Computed values

Q: What does HSE06 give for Y-site P (PY) in YAG (Y3Al5O12) (Ia-3d)?
A: The minimum P–O interatomic distance in charge state +2 is 1.53 Å, the magnitude of the P displacement from its lattice site for defect charge +2 is 1.09 Å, the minimum P–O interatomic distance in charge state 0 is 1.67 Å and the magnitude of the P displacement from its lattice site for defect charge 0 is 0.82 Å.

Task: estimate the RPBE//rev-vdW-DF2 result for HN(CH3)2/Mo(111) (remark: the same calculation in rev-vdW-DF2 missed its lab check).
Answer: surface binding energy of the adsorbate, E_b (negative if bound) -0.62 eV and formation energy referenced to gas-phase CH4, NH3 and H2 1.58 eV

Q: What does RPBE//rev-vdW-DF2 give for the reaction ScCp2* + Al(CH3)2Cl2* → Sc(CH3)Cp2* + Al(CH3)Cl2* on Al/Sc-terminated Al3Sc(111) (remark: this method puts whole depositions too far uphill)?
A: The reaction energy at infinite separation of the adsorbed species is 0.27 eV.

Q: What does r2SCAN+rVV10 give for a surface Zn atom (bonded to 4 O; 2.5 Å below the adsorbate-free surface's top heavy atom) beside intact adsorbed SiMe2(NMe2)2 on OH-terminated amorphous InGaZnO4 (6.9 OH nm⁻²) (adsorbate coverage of 0.86 per nm²) (remark: one small patch, and a learned potential made the glass; the surface is metastable, as it has a lower form; a bond of the surface opens)?
A: The minimum Zn–O bond length is 1.88 Å and the maximum Zn–O bond length is 2.04 Å.

Task: estimate the PBEsol ΔSCF on r2SCAN geometries result for an N atom (bonded to 6 Ti at 2.11 to 2.16 Å; 4.2 Å into the electrode from the electrode's outer plane against the amorphous HfO2) in a stack of a-HfO2/a-SiO2 capacitor with TiN(001) top and bottom electrodes and an extra 1.7 O atoms per nm² (remark: atoms' shifts narrowly missed their lab check; one small model of the interface).
Answer: N 1s core-level binding energy referenced to E_F and calibrated against one experimental peak 397.40 eV, N 1s binding energy shift relative to the average peak position in the electrode interior 0.00 eV, N 1s core-level shift in the initial-state approximation, referenced to the mean line inside the electrode 0.00 eV and N 1s ΔBE (screening contribution, vs. electrode-interior average) 0.00 eV

Task: estimate the rev-vdW-DF2 result for Ru(CO)3/Ru(10-11) (remark: this method missed its lab check; a ligand is bound by another atom than usual).
Answer: ΔE_f [Ru(s), CH4(g), H2O(g), H2(g) reference] 3.34 eV

Q: What does HSE06 give for Al on Sn's site in rutile SnO2 (P42/mnm)?
A: The minimum Al–O interatomic distance in charge state -1 is 1.96 Å and the magnitude of the Al displacement from its lattice site for defect charge -1 is 0.00 Å.

Q: What does r2SCAN+rVV10 give for the band of the Si-B stretch of BH2 bonded to Si (mixed with the motion of the slab's own bonds; one mode per cell) at the reacting site after the step BH3(g) → BH2* + H* (at the two atoms of one dimer (bare Si and bare Si)) on clean 2×1-reconstructed Si(001) surface (simulation cell of 2.4 nm²) (remark: the product may have lower forms)?
A: The mean length of the bonds involved in the stretch is 1.945 Å, the Cartesian interatomic force constant along the bond is 13.2 eV/Å² and the contribution of the assigned motion to the band is 75 %.

Task: estimate the B2GP-PLYP-D3(BJ)//ωB97X-D3(BJ) result for the gas-phase dissociative ionization e⁻ + ZnEt(OtBu) → ZnEt⁺ + OtBu + 2 e⁻ (remark: not checked against measurements).
Answer: thermodynamic energy threshold E_thr at 0 K 10.78 eV

Q: What does HSE06 give for As on Si's site next to B on Si's site in alpha-quartz SiO2 (P3221) (charge +1, spin 1/2, about C1 symmetry) (remark: HSE06, which gave the structure, may spread the hole too far)?
A: The N↑ − N↓ summed over all As atoms is 0.00 electrons, the N↑ − N↓ summed over all B atoms is -0.02 electrons, the N↑ − N↓ summed over all O atoms is 1.02 electrons and the N↑ − N↓ summed over all Si atoms is 0.00 electrons.

Task: estimate the r2SCAN-D4//ωB97X-D3(BJ) result for gaseous GaF3(CO) (name: carbonyltrifluorogallium) (remark: not checked against measurements; DFT may falsely share the charge between the ion's pieces).
Answer: adiabatic ionization energy (cation is a weakly bound complex of fragments) 12.04 eV

Q: What does HSE06-D3(BJ)//r2SCAN+rVV10 give for the etch step (*N)2SiF2 + FNO(g) → (*N)SiF3 + *N(NO) (FNO breaking the Si-N back bond; once the site has reacted with 1 HF) on a-Si3N4 (4.3 F nm⁻², 4.3 NH nm⁻²) (Si center, neighbors before reaction F (1.58 Å), F (1.58 Å), N (1.72 Å) and N (1.74 Å), scission of the 1.72 Å bond, 1.16 nm² cell) (remark: its edge-sharing tetrahedra may be unusually reactive; one patch of a glass that a learned potential made; one site of one small amorphous model; the surface is metastable, as it has a lower form)?
A: The calculated energy gap E_g of the thin slab with its surface states after reaction, before product desorption is 4.10 eV.

Q: What does r2SCAN+rVV10//rev-vdW-DF2 give for the formation of CH2CCHCC* and O* from adsorbed CH2C(O)CHCC on (010)-oriented ScSi with Sc/Si surface termination (Miller indices for c < a < b) (remark: the same calculation in rev-vdW-DF2 missed its lab check)?
A: The activation barrier relative to the adsorbed reactant is 1.44 eV.

Task: estimate the r2SCAN result for an H atom (of a hydroxyl; nearest O at 0.969 and 2.38 Å; its O has Ga at 1.85 Å (which has 4 O), Ga at 1.94 Å (5 O)) at interstitial H (charge -1; as a hydroxyl; nearest metals Ga at 2.4 Å, Ga at 2.4 Å, Ga at 2.8 Å, Ga at 3.0 Å and Ga at 3.3 Å) in Ga2O3 in the amorphous state (remark: such values missed their lab check, which had only other elements; a learned potential made the glass; metals trap two of the electrons, and in HSE06 such forms are almost never as stable as charge +1; includes a lasting rearrangement of the glass).
Answer: quadrupolar coupling C_Q(²H) 0.286 MHz and quadrupole asymmetry parameter η 0.08

Task: estimate the ωB97M-V//ωB97X-D3(BJ) result for dissociative electron attachment to gas-phase NbFCl2 yielding NbCl2⁻ + F (remark: not checked against measurements; a ground state's spin is unsure).
Answer: thermodynamic energy threshold E_thr at 0 K 4.40 eV

Q: What does ωB97M-V//ωB97X-D3(BJ) give for the gas-phase EI fragmentation pathway TiCl2Br + e⁻ → TiClBr + Cl⁺ + 2e⁻ (remark: not checked against measurements)?
A: The thermodynamic energy threshold E_thr at 0 K is 17.34 eV.

Q: What does rev-vdW-DF2 give for C in place of one Nb atom 4.6 Å below the Nb(110) surface (C relaxes off the site) (remark: this method missed its lab check on pure metals)?
A: The substitutional defect formation energy (μ_C from gaseous CH4 minus 2 H2, μ_Nb from bulk solid Nb) is 2.94 eV.

Q: What does r2SCAN+rVV10 give for wurtzite ZnO containing 8.33 at.% beryllium relative to total cations ((0001) film, -1% biaxial strain, one Zn44Be4O48 SQS)?
A: The V per cation is 22.18 Å³, the axial ratio c/a is 1.644, the mean wurtzite internal parameter u is 0.3745 and the mean of the two in-plane normal stresses (positive in tension) is -2.4 GPa.

Q: What does HSE06-D3(BJ) on r2SCAN+rVV10 geometries give for a bilayer of WSSe (Se-W-S from the bottom) on MoSSe (Se-Mo-S from the bottom) in AbA BaB stacking (sites lettered from the bottom, anions in capitals, strained to a common lattice) (remark: not checked against measurements)?
A: The Δφ (electrostatic potential in vacuum, above minus below) is -1444.3 mV.

Task: estimate the HSE06-D3(BJ)//r2SCAN+rVV10 result for the reaction Fe(PMe3)2* + 2 Cl* → Fe vacancy + FeCl2(PMe3)2(g) at a top Fe atom (originally bonded to 5 Cl) on (10-14)-oriented FeCl2 surface (cell area 1.50 nm²) (remark: not checked against measurements; includes a rearrangement of the surface; the vacancy's form may be peculiar to r2SCAN+rVV10).
Answer: E_des of the etch product 3.13 eV

Task: estimate the rev-vdW-DF2 result for the reaction Ti(CH3)2* → Ti(CH2)(CH3)* + H* on Si-terminated TiSi(210) (axes b < c < a).
Answer: C–H distance in the transition state, breaking bond 1.76 Å, imaginary frequency of the transition state (magnitude, rigid slab) 901 cm^-1, net atomic Bader charges summed over the adsorbate in the transition state -0.33 e and zero-point energy correction to the forward activation energy -0.16 eV

Q: What does RPBE//r2SCAN+rVV10 give for the reaction Hf* + MoF6(g) → [1 Mo in Hf's place, with 2 F adsorbed]* + HfF4(g) at a top Hf atom (originally bonded to 6 O) on clean (-111) facet of m-HfO2 (cell area 1.31 nm²) (remark: not checked against measurements)?
A: The reaction energy of the conversion is -2.08 eV.

Q: What does PBE0-D3(BJ)/SMD//B3LYP-D4 with no outer waters give for the reaction [Ti(OH)4(H2O)2] + C6H6O2 ⇌ [Ti(C6H4O2)(OH)2(H2O)2] + 2 H2O in aqueous solution (ligand, in any protonation state: catecholate) (remark: not checked against measurements, and ωB97M-V/SMD's mean absolute error on binding constants is 8.1 log units)?
A: The log K at 25 °C is 7.4.

Task: estimate the optB88-vdW//r2SCAN+rVV10 result for the reaction O-H* + Mo(C6H6)2 → O-Mo(C6H6)(C6H6·H)* on amorphous Ta2O5 with 4.7 OH per nm² (1.27 nm² cell) (remark: not checked against measurements; a structure isn't fully relaxed; one patch of a glass that a learned potential made; the slab has a lower form).
Answer: reaction energy from the separated reactants to the adsorbed products -1.36 eV

Task: estimate the RPBE on r2SCAN+rVV10 geometries result for (001)-oriented polar orthorhombic Hf0.5Zr0.5O2 (space group Pca2_1) between short-circuited (111)-oriented platinum electrodes (8 cation planes thick, ordered alloy, fcc Pt strained to fit the film, abrupt single-domain model, polarization counted from cubic fluorite, polarized from bottom to top, with one O moved from the film's outermost layer into the electrode at the bottom interface, one per 53 Å², neutral cell) (remark: not checked against measurements; the electrode is strained by up to 5.7%; an electrode reconstructed; an unfinished lab check has two electrodes in the wrong order).
Answer: net energy of relocating that O atom into the electrode 3.09 eV

Q: What does r2SCAN give for a Zn atom (bonded to 5 O; 2.65 Å from the defect) at an O vacancy holding two H (charge +2; as one H on metal and a hydroxyl; the missing O was bonded to 2 In and 1 Ga; nearest metals In at 2.1 Å, In at 2.4 Å, Ga at 2.4 Å, Ga at 3.2 Å and Zn at 3.5 Å) in amorphous In-Ga-Zn oxide (In:Ga:Zn = 3:1:2) (remark: such values missed their lab check; a learned potential made the glass)?
A: The ⁶⁷Zn C_Q is 25.0 MHz and the quadrupole asymmetry parameter η is 0.46.

Q: What does optB88-vdW//rev-vdW-DF2 give for PF2 adsorbed on the (111) facet of NiSi2 with Si as the terminating layer (remark: the same calculation in rev-vdW-DF2 missed its lab check)?
A: The formation energy referenced to gas-phase HF, PH3 and H2 is -1.27 eV.

Task: estimate the optB88-vdW//rev-vdW-DF2 result for AlF3 on the Al/Ir-terminated (110) surface of IrAl (remark: the same calculation in rev-vdW-DF2 missed its lab check).
Answer: surface binding energy of the adsorbate, E_b (negative if bound) -2.30 eV and formation energy, ΔE_form, using solid Al, HF gas and H2 gas as references -6.36 eV

Task: estimate the ωB97M-V/C-PCM//B3LYP-D4 result for the aqueous cleavage of the Si-N bond of Si(NH2)3-N(SiH3)2 (a cluster model of silicon nitride) by water (helped by F⁻) (3 further explicit waters, etchant at 1 mol/L, associative path) (remark: this method missed its lab check; ωB97M-V's Si-N barriers are far below those from measured etch rates).
Answer: Gibbs free energy barrier at 25 °C (largest rise from the reactants or any preceding minimum) 103.6 kJ/mol and per-bond log10 TST rate (rate in s⁻¹) for 1 M etchant at T = 25 °C -5.4

Task: estimate the optB88-vdW//rev-vdW-DF2 result for atomic Cl adsorbed on Co/Si-terminated CoSi2(110) (remark: the same calculation in rev-vdW-DF2 missed its lab check on binding energies).
Answer: ΔG_ads (harmonic approximation, 200 °C, 10 Pa) -2.34 eV, ΔG_ads (harmonic approximation, 300 °C, 10 Pa) -2.13 eV and ΔG_ads (harmonic approximation, 400 °C, 10 Pa) -1.93 eV

Task: estimate the LAK on r2SCAN geometries result for an In atom (bonded to 7 O; 3.54 Å from the defect) at interstitial H (charge -1; as H on metal; nearest metals Ga at 1.7 Å, In at 1.9 Å, In at 3.0 Å, Ga at 3.0 Å and In at 3.2 Å) in amorphous InGaZnO_x (In/Ga/Zn molar ratio 2/1/2) (remark: such values missed their lab check, which had only other elements; a learned potential made the glass; usually not the lowest form at this charge).
Answer: indium-115 quadrupolar coupling C_Q -138 MHz

Q: What does r2SCAN with HSE06 band edges give for N-site B (BN) in orthorhombic Ta3N5 (Wyckoff position 4c, coordinated by 4 Ta at an average distance of 2.14 Å) (remark: an unsure finite-size correction)?
A: The (6+/5+) CTL above the VBM is 1.23 eV and the (6+/5+) CTL below the CBM is 1.04 eV.